OH-terminated α-cristobalite SiO2(101) with 4.9 single Si-OH groups per nm², band of the Si-O stretch of O bonded to Hf and Si (mixed with the Hf-O stretch of O bonded to Hf and Si; O-C stretch of CH3 bonded to O; one mode per cell) at the reacting site before the step O-Hf(OMe)3* + H2O → O-Hf(OH)(OMe)2* + MeOH (earlier: Hf(OMe)4 monomer binds at O-H and loses OMe as MeOH), cell area 1.6 nm²; GGA-PBEsol; bond length averaged over the stretching bonds: 1.614 Å